Crystal & System & Functional & Remark & Result \\
\hline
cluster of 6 Cu atoms on adsorbate-free Si(100) in the p(2×2) buckled-dimer reconstruction & lowest form found, unreacted with the surface & DFT-PBEsol & the same calculation in r2SCAN+rVV10 missed its lab check; may include a change of the surface itself; an atom lies within the surface; includes the cost of raising sunken adatoms to the surface; the intact adatom is only metastable; rests on an intact structure that is metastable against reacting with the surface; a cluster fell apart in this method & energy cost of splitting off one atom as an isolated adatom 0.55 eV \\
adsorbed Fe3 cluster on the basal plane of monolayer 1T-HfS$_2$ & lowest form found, unreacted with the surface & DFT-PBEsol & the same calculation in r2SCAN+rVV10 missed its lab check; a much lower form may have been missed; rests on an intact structure that is metastable against reacting with the surface; the heaped form may be barely stable, or a saddle & energy cost of splitting off one atom as an isolated adatom 0.05 eV \\
a 4-atom Mg cluster on Cu(100) & lowest form found, unreacted with the surface & RPBE & the same calculation in r2SCAN+rVV10 missed its lab check; the program warned about an electronic state & energy cost of splitting off one atom as an isolated adatom 0.18 eV \\
Bi_3/β-Si$_3$N$_4$(10$\bar{1}$0), NH$_2$ density 4.5 nm⁻², NH density 4.5 nm⁻² & lowest form found, unreacted with the surface & DFT-PBEsol & the same calculation in r2SCAN+rVV10 missed its lab check; may include a change of the surface itself & energy cost of splitting off one atom as an isolated adatom 2.63 eV \\
5-atom Zn cluster on the bare ZrN(100) surface & lowest form found, unreacted with the surface & r2SCAN+rVV10 & this method missed its lab check; a larger cell may hold a lower, longer shape; the program warned about an electronic state & energy cost of splitting off one atom as an isolated adatom 0.53 eV \\
Re_5 cluster on monolayer MoS$_2$ & lowest form found, unreacted with the surface & rev-vdW-DF2 & the same calculation in r2SCAN+rVV10 missed its lab check; the intact adatom is only metastable; rests on an intact structure that is metastable against reacting with the surface; the program warned about an electronic state & energy cost of splitting off one atom as an isolated adatom 3.75 eV \\
supported Nb_4 cluster on bare β-phase Mo$_2$N(001) & lowest form found, unreacted with the surface & RPBE & the same calculation in r2SCAN+rVV10 missed its lab check; rests on an intact structure that is metastable against reacting with the surface & energy cost of splitting off one atom as an isolated adatom 1.69 eV; fragmentation energy, N → 2 + 2 atoms, both fragments adsorbed 1.94 eV \\